First-principles data

DFT-HSE06 run on Bi2OSe2 (P4/nmm) finished: calculated bandgap = 1.11 eV
DFT-r2SCAN run on Be1 Si2 (Cmcm) finished: magnetic moment = 0.00 μB/atom